Computed values

DFT-PBEsol run on Al2PAs [P-4m2, #115] finished: computed smallest direct gap = 1.333 eV
DFT (r2SCAN) run on FeSbTe [P2_1/c, #14], +0.75% [100] uniaxial strain finished: computed smallest direct gap = 0.521 eV
TASK run on Be2SnGeAs4 [I-4, #82] finished: computed smallest direct gap = 1.586 eV
LC-ωPBE run on NaBaCoH6 [F-43m], +3.38% shear strain between [110] and [001] finished: computed smallest direct gap = 9.700 eV, strain energy = 0.623 meV atom⁻¹, shear stress = 0.484 GPa
hybrid DFT (HSE06) run on SrBaO4 [C2/m, #12] finished: computed smallest direct gap = 4.075 eV
SCAN run on Rb2AuRhF6 [Fm-3m, #225] finished: computed smallest direct gap = 1.126 eV
hybrid DFT (HSE06) run on hafnium orthosilicate (HfSiO4) [I4_1/amd, #141], -1% biaxial strain parallel to (001) finished: computed smallest direct gap = 7.775 eV, strain energy = 3.180 meV atom⁻¹, average in-plane stress (σxx + σyy)/2 (tensile > 0) = -4.505 GPa
DD-r2SCANH run on LiBaCa3B3N6 [R-3m, #166], at the lattice parameters of LiBaSr3B3N6 finished: computed smallest direct gap = 4.706 eV
DFT (r2SCAN) run on Pb2CdSnSe2S2 [Pm, #6], +1.6% biaxial strain parallel to (100) (remark: doubtful: the gap is so narrow that the bands may be crossed or inverted) finished: computed smallest direct gap = 0.215 eV
r2SCANh run on KInAs [C2/m, #12] finished: computed smallest direct gap = 1.339 eV
Hartree-Fock run on In4Ga3AlAs8 [P-4m2, #115], -3% [110] uniaxial strain finished: computed smallest direct gap = 6.558 eV
HSE06+D3 run on C6H4F4Br2Bi2 [P-1] finished: computed smallest direct gap = 1.690 eV